compound & space group & case & theory & remark & result \\
\hline
trigonal GeSb$_4$Te$_7$ & - & uniaxial [1-100] strain of +0.8% & rVV10 & - & lowest optical phonon at the zone centre (negative if imaginary) -26.45 cm⁻¹ \\
trigonal CsSrInCl$_6$ & P312 & - & optB88-vdW & doubtful & hole mass (harmonic mean over directions) 7.819 m_e \\
TiPt2S3Se3 & P3m1 & - & TM & - & calculated band gap 0.18 eV \\
GaPSe4 & P-42c & - & rVV10 & without LO-TO splitting & highest zone-center phonon 404 cm-1 \\